Task: estimate the PBEsol on HSE06 geometries result for the Ti-Li pair (TiGa–LiGa) in monoclinic Ga2O3 (charge 0, spin 1/2, on the Ga site with 4 O at a mean 1.84 Å and the Ga site with 6 O at a mean 2.00 Å, about C1 symmetry, nucleus: Ga with 4 O at 1.82 to 1.89 Å, 1.89 Å from the atom with the most spin) (remark: the isotropic part lacks core polarization).
Answer: ⁶⁹Ga isotropic hyperfine coupling -70.9 MHz and b(⁶⁹Ga) (axial hf term, A∥ = a + 2b) 1.42 MHz

Q: What does RPBE//rev-vdW-DF2 give for the step from cyclo[C(CH2)CCCHCH(O)]* and O* (initial state) to cyclo[C(CH)CCCHCH(O)]* and OH* (final state) on the Ir(100) facet (remark: not checked against measurements)?
A: The reaction energy with each species adsorbed separately is 0.33 eV.

Q: What does PBEsol on HSE06 geometries give for the Sr-N pair (SrHf–NO) in polar orthorhombic HfO2 (space group Pca21) (charge 0, spin 1/2, on the O site with 3 Hf at a mean 2.10 Å, about C1 symmetry, nucleus: Hf with 7 O at 1.99 to 2.66 Å and 1 N at 2.17 Å, 2.17 Å from the atom with the most spin) (remark: the electron may be partly the host's own; the isotropic part lacks core polarization)?
A: The ¹⁷⁷Hf Fermi contact hyperfine interaction is -14.0 MHz and the dipolar ¹⁷⁷Hf hyperfine coupling constant T (A∥ = a_iso + 2T) is 0.95 MHz.

Q: What does PW6B95-D3(BJ)//ωB97X-D3(BJ) give for the reactant complex of the gas-phase ligand exchange Al(CH3)2Cl + Al(N(CH3)2)3 → Al(N(CH3)2)(CH3)Cl + Al(N(CH3)2)2(CH3) (singlet) (remark: not checked against measurements)?
A: The enthalpy minus the summed enthalpies of the isolated reactants, all at 298 K is -179.0 kJ mol⁻¹.

Task: estimate the GGA-PBEsol result for Bi diffusion along the Cu(111)/N-terminated WC-type TaN(0001) coincidence interface (matched at 4:3 surface cells, rotated by 30°, TaN strained by -0.6% and -0.6%) (remark: the same calculation in r2SCAN missed its lab check; an idealized interface).
Answer: activation energy for diffusion along [-101] (including any defect formation energy) 1.25 eV, activation energy for diffusion along [1-21] (including any defect formation energy) 1.25 eV, change in diffusion activation energy from bulk to boundary (direction of lowest activation energy) -0.31 eV and effective boundary activation energy with segregation, Qgb + E_seg, minus the bulk activation energy (lowest-Q direction) -0.35 eV

Task: estimate the r2SCAN-D4/SMD//B3LYP-D4 with 12 explicit outer waters result for the formation of [TiO(C2H3NO2)(OH)2]²⁻ and 2 H2O from [TiO(OH)4]²⁻ and C2H5NO2 in aqueous solution (ligand, in any protonation state: acetohydroxamate) (remark: not checked against measurements, and ωB97M-V/SMD's mean absolute error on binding constants is 2.5 log units).
Answer: log_10 K (25 °C) 7.3

Q: What does HSE give for P replacing O (PO) in OZn (net spin 0 μB at charge +1 and 1 μB at charge 0) (remark: one charge is never the lowest (negative U); a lower electronic state was found; such values missed their lab check)?
A: The Franck–Condon relaxation energy in charge state +1 after a vertical transition from charge state 0 is 1.19 eV.

Q: What does PBEsol on HSE06 geometries give for Li on Al's site next to O on N's site in wurtzite AlN (space group P63mc) (charge +1, spin 1, about Cs symmetry, nucleus: N with 3 Al at 1.86 Å and 1 Li at 1.98 Å, 3.28 Å from the atom with the most spin)?
A: The ¹⁴N isotropic hyperfine coupling constant is 4.23 MHz, the nitrogen-14 anisotropic hyperfine parameter (A∥ − a)/2 is 4.50 MHz, the CQ(¹⁴N) is 1.23 MHz and the atomic spin population (Voronoi partitioning) is 0.219 electrons.

Q: What does rev-vdW-DF2 give for SiH2CH3 adsorbate on tetragonal MoSi2(112) (Si termination) precovered with CH3 at 6.5 nm⁻² (1.24 nm² cell) (remark: this method missed its lab check on clean surfaces; the surface itself rearranges; the layer has a lower arrangement that the search missed; may include a further rebuilding of the surface)?
A: The formation energy relative to CH4(g), SiH4(g) and H2(g) is -0.01 eV and the ΔΔE_ads vs. clean surface (positive = weaker binding) is 0.61 eV.

Task: estimate the r²SCAN result for an O atom (bonded to 3 In and 2 Zn; 3.06 Å from the defect) at an O vacancy holding one H (charge -1; as H on metal; the missing O was bonded to 1 In and 3 Zn; nearest metals Zn at 1.9 Å, Zn at 2.1 Å, Zn at 2.1 Å, In at 2.2 Å and Zn at 3.1 Å) in non-crystalline In-Zn oxide of metal composition In:Zn = 1:3 (remark: not checked against measurements; a learned potential made the glass; it may ionize in a larger cell; metals trap two of the electrons, and in HSE06 such forms are almost never as stable as charge +1; without the cell's charged background, about 0.2 eV higher per unit of positive charge; with the core hole its sign may differ).
Answer: initial-state ΔBE(O 1s) vs. the O mean in the defect-free film 0.17 eV and defect-induced initial-state shift in the O 1s binding energy of the same atom 0.02 eV

Task: estimate the rev-vdW-DF2//r2SCAN+rVV10 result for the reaction Hf* + 4 F* + 2 CH3OH(g) → Hf vacancy + HfF2(OCH3)2(g) + 2 HF(g) at a top Hf atom (originally bonded to 6 F; already out on the surface, 6.3 Å from its lattice site) on fluorinated (-111) facet of m-HfO2 carrying 18.3 F per square nanometre (in a rebuilt form of the surface, 1.31 nm² cell) (remark: r2SCAN+rVV10 missed its lab check on which materials etch; the surface has many rebuilt forms, and lower ones may exist; the surface is metastable, as it has a lower form).
Answer: energy change of the overall reaction per etched atom 2.77 eV

Task: estimate the r2SCAN+rVV10 result for Mn_5 supported on non-terminated Si(100) with a p(2×2) buckled-dimer structure (lowest form found, unreacted with the surface) (remark: this method missed its lab check; an atom lies within the surface; the intact adatom is only metastable; the flat form isn't level).
Answer: Eb/n relative to isolated adatoms (positive = attractive) 0.24 eV and energy cost of splitting off one atom as an isolated adatom 0.54 eV

Q: What does optB86b-vdW on r2SCAN geometries give for Cr replacing Ta (CrTa) in B2Ta (space group P6/mmm) (remark: not checked against measurements)?
A: The solution energy of Cr relative to bulk Cr and bulk Ta is 0.94 eV.

Q: What does r2SCAN+rVV10 give for a shorted capacitor of wurtzite Al0.67Sc0.33N (0001) between Pt(111) electrodes (8 cation planes thick, ordered alloy with zigzag chains of the rarer cation, fcc Pt strained to fit the film, abrupt single-domain model, polarized from bottom to top, with one N moved from the film's outermost layer into the electrode at the top interface, one per 55 Å², neutral cell, planes counted from the interface that the polarization points away from) (remark: not checked against measurements)?
A: The layer-projected DOS at the Fermi energy, cation layer 7 is 0.0060 per eV per cation and the layer-projected DOS at the Fermi energy, cation layer 8 is 0.037 per eV per cation.

Q: What does LC-ωPBE-D3(BJ)/SMD//B3LYP-D4 give for the wet-etch step in which aqueous OH⁻ and N(CH3)4⁺ together break the Si-Ge bond of the SiGe model SiH3-GeH3 (3 further explicit waters, etchant at 1 mol/L, its parts already together, associative path) (remark: this method missed its lab check; ωB97M-V's barriers for Ge and SiGe are far above those from measured etch rates)?
A: The Gibbs free energy of activation ΔG‡ at 25 °C for the greatest climb from the reactants or any previously reached minimum is 49.6 kJ mol⁻¹ and the base-10 logarithm of the per-bond Eyring rate in s⁻¹ at 25 °C and a pre-associated etchant concentration of 1 mol L⁻¹ is 4.1.

Q: What does B2GP-PLYP-D3(BJ)//ωB97X-D3(BJ) give for gaseous MoCl4(thf)2 (name: tetrachlorobis(tetrahydrofuran)molybdenum) (remark: the singlet is spin-contaminated, so the true gap is probably about twice this)?
A: The singlet energy relative to the triplet (without ZPE) is 0.31 eV.